According to DFT-r2SCAN, BiLaO2S (space group P3m1, #156) (remark: signs depend on the cell's orientation) has a piezoelectric constant e15 of -1.59 C m⁻², a piezoelectric constant e22 of 0.47 C m⁻², a piezoelectric constant e31 of -0.58 C m⁻² and a piezoelectric constant e33 of -0.09 C m⁻².
At the DFT-r2SCAN level, AlMgON (space group Pca21, #29) (remark: signs depend on the cell's orientation) shows a piezoelectric constant e15 of 0.41 C m⁻², a piezoelectric constant e24 of 0.44 C m⁻², a piezoelectric constant e31 of 0.67 C m⁻², a piezoelectric constant e32 of 0.69 C m⁻² and a piezoelectric constant e33 of -1.59 C m⁻².
At the r²SCAN+rVV10 and r²SCAN level, Nb2PS10 (space group P21212, #18) (remark: signs depend on the cell's orientation) shows a piezoelectric constant e14 of -0.03 C m⁻², a piezoelectric constant e25 of -0.01 C m⁻² and a piezoelectric constant e36 of -0.01 C m⁻².
At the r²SCAN+rVV10 and r²SCAN level, Zn2TeSe (space group Cm, #8) (remark: signs depend on the cell's orientation) shows a piezoelectric constant e11 of 0.00 C m⁻², a piezoelectric constant e12 of 0.01 C m⁻², a piezoelectric constant e13 of 0.02 C m⁻², a piezoelectric constant e15 of 0.00 C m⁻², a piezoelectric constant e24 of 0.02 C m⁻² and a piezoelectric constant e26 of 0.01 C m⁻².
According to DFT-r2SCAN, AlInSr2S5 (space group Cmc21, #36) (remark: signs depend on the cell's orientation) has a piezoelectric constant e15 of 0.06 C m⁻², a piezoelectric constant e24 of 0.06 C m⁻², a piezoelectric constant e31 of -0.14 C m⁻², a piezoelectric constant e32 of 0.60 C m⁻² and a piezoelectric constant e33 of -0.06 C m⁻².
At the DFT-r2SCAN level, Mg2Si2AsP3 (space group C2, #5) (remark: signs depend on the cell's orientation) shows a piezoelectric constant e34 of -0.15 C m⁻² and a piezoelectric constant e36 of -0.03 C m⁻².
At the DFT-r2SCAN level, Cu6NbVSe8 (space group P-42m) (remark: signs depend on the cell's orientation) shows a piezoelectric constant e14 of -0.12 C m⁻² and a piezoelectric constant e36 of -0.12 C m⁻².
At the r²SCAN+rVV10 and r²SCAN level, HgBeTe2 (space group Pna21) (remark: signs depend on the cell's orientation) shows a piezoelectric constant e15 of 0.07 C m⁻², a piezoelectric constant e24 of 0.09 C m⁻², a piezoelectric constant e31 of 0.06 C m⁻², a piezoelectric constant e32 of 0.05 C m⁻² and a piezoelectric constant e33 of 0.01 C m⁻².
According to r²SCAN+rVV10 and r²SCAN, SnAg2SrSe3S (space group P1, #1) (remark: signs depend on the cell's orientation) has a piezoelectric constant e31 of 0.05 C m⁻², a piezoelectric constant e32 of 0.03 C m⁻², a piezoelectric constant e33 of -0.01 C m⁻², a piezoelectric constant e34 of 0.09 C m⁻², a piezoelectric constant e35 of -0.10 C m⁻² and a piezoelectric constant e36 of -0.10 C m⁻².
According to DFT-r2SCAN, AlCuSiSe4 (space group I-4, #82) (remark: signs depend on the cell's orientation) has a piezoelectric constant e14 of -0.04 C m⁻², a piezoelectric constant e15 of 0.04 C m⁻², a piezoelectric constant e31 of 0.06 C m⁻² and a piezoelectric constant e36 of -0.10 C m⁻².
At the r²SCAN and HSE06 level, Cr3Al2CoS8 (space group R3m, #160) (remark: signs depend on the cell's orientation) shows a piezoelectric constant e15 of 0.27 C m⁻², a piezoelectric constant e22 of -0.02 C m⁻², a piezoelectric constant e31 of -0.09 C m⁻² and a piezoelectric constant e33 of -0.20 C m⁻².
According to DFT-r2SCAN, AlNi2Zr2Sb (space group I-42d, #122) (remark: signs depend on the cell's orientation) has a piezoelectric constant e14 of -0.22 C m⁻² and a piezoelectric constant e36 of -0.20 C m⁻².
According to DFT-r2SCAN, HgMgS2 (space group R3m, #160) (remark: signs depend on the cell's orientation) has a piezoelectric constant e15 of 0.20 C m⁻², a piezoelectric constant e22 of 0.42 C m⁻², a piezoelectric constant e31 of 0.22 C m⁻² and a piezoelectric constant e33 of -0.47 C m⁻².
At the r²SCAN+rVV10 and r²SCAN level, TiGeTe4 (space group Cmc21, #36) (remark: signs depend on the cell's orientation) shows a piezoelectric constant e15 of 0.20 C m⁻², a piezoelectric constant e24 of 0.27 C m⁻², a piezoelectric constant e31 of -0.04 C m⁻², a piezoelectric constant e32 of 0.24 C m⁻² and a piezoelectric constant e33 of 0.17 C m⁻².
According to r²SCAN+rVV10 and r²SCAN, CdMgTe2 (space group P3m1, #156) (remark: signs depend on the cell's orientation) has a piezoelectric constant e15 of 0.09 C m⁻², a piezoelectric constant e22 of 0.01 C m⁻², a piezoelectric constant e31 of 0.11 C m⁻² and a piezoelectric constant e33 of -0.20 C m⁻².
At the r²SCAN+rVV10 and r²SCAN level, AlGaSe3 (space group Cc, #9) (remark: signs depend on the cell's orientation) shows a piezoelectric constant e11 of 0.14 C m⁻², a piezoelectric constant e12 of -0.13 C m⁻², a piezoelectric constant e13 of -0.02 C m⁻², a piezoelectric constant e15 of 0.07 C m⁻², a piezoelectric constant e24 of -0.05 C m⁻² and a piezoelectric constant e26 of -0.07 C m⁻².
According to DFT-r2SCAN, LaSiBO5 (space group P31) (remark: signs depend on the cell's orientation) has a piezoelectric constant e11 of 0.26 C m⁻², a piezoelectric constant e14 of 0.05 C m⁻², a piezoelectric constant e15 of 0.07 C m⁻², a piezoelectric constant e22 of 0.00 C m⁻², a piezoelectric constant e31 of 0.40 C m⁻² and a piezoelectric constant e33 of -0.31 C m⁻².
At the r²SCAN+rVV10 and PBEsol+U level, Ga2MnTeSe3 (space group P1, #1) (remark: signs depend on the cell's orientation) shows a piezoelectric constant e21 of 0.01 C m⁻², a piezoelectric constant e22 of 0.03 C m⁻², a piezoelectric constant e23 of 0.01 C m⁻², a piezoelectric constant e24 of 0.01 C m⁻², a piezoelectric constant e25 of -0.04 C m⁻² and a piezoelectric constant e26 of 0.03 C m⁻².
According to r²SCAN+rVV10 and r²SCAN, InSe3 (space group P1, #1) (remark: signs depend on the cell's orientation) has a piezoelectric constant e31 of -0.05 C m⁻², a piezoelectric constant e32 of 0.06 C m⁻², a piezoelectric constant e33 of 0.28 C m⁻², a piezoelectric constant e34 of 0.28 C m⁻², a piezoelectric constant e35 of 0.11 C m⁻² and a piezoelectric constant e36 of 0.06 C m⁻².
At the r²SCAN+rVV10 and r²SCAN level, C5H11KO8S (space group P21, #4) (remark: signs depend on the cell's orientation) shows a piezoelectric constant e14 of 0.01 C m⁻², a piezoelectric constant e16 of -0.05 C m⁻², a piezoelectric constant e21 of -0.06 C m⁻², a piezoelectric constant e22 of 0.17 C m⁻², a piezoelectric constant e23 of -0.21 C m⁻² and a piezoelectric constant e25 of -0.01 C m⁻².
At the r²SCAN+U and HSE06 level, BaMn2O(PO4)2 (space group C2) (remark: signs depend on the cell's orientation) shows a piezoelectric constant e14 of -0.03 C m⁻², a piezoelectric constant e16 of 0.02 C m⁻², a piezoelectric constant e21 of -0.11 C m⁻², a piezoelectric constant e22 of 0.21 C m⁻², a piezoelectric constant e23 of -0.36 C m⁻² and a piezoelectric constant e25 of 0.06 C m⁻².
At the DFT-r2SCAN level, Ga2BaAs2O7 (space group R32, #155) (remark: signs depend on the cell's orientation) shows a piezoelectric constant e11 of -0.22 C m⁻² and a piezoelectric constant e14 of -0.05 C m⁻².
According to r²SCAN+rVV10 and r²SCAN, ZnInGaSe4 (space group I-4) (remark: signs depend on the cell's orientation) has a piezoelectric constant e14 of 0.15 C m⁻², a piezoelectric constant e15 of 0.02 C m⁻², a piezoelectric constant e31 of 0.00 C m⁻² and a piezoelectric constant e36 of 0.17 C m⁻².
According to DFT-r2SCAN, CoSbS (space group P213) (remark: signs depend on the cell's orientation) has a piezoelectric constant e14 of -0.10 C m⁻².